Simulation summary

At the PBE level, V_Cs (q = 0) in Cs2PdI6 (space group Fm-3m) (36-atom supercell) (remark: doubtful) shows a net magnetic moment of the simulation cell (spin only) of 0.928 μ_B.
According to PBE, V_Ga (q = 0) in ordered Ga0.5Al0.5P (space group P3m1) (36-atom supercell) (remark: doubtful: the moment doesn't fit the electron count, so bands are partly filled on this k-mesh) has a net magnetic moment of the simulation cell (spin only) of 1.5 μ_B and a maximum site-projected spin moment of 0.264 μ_B.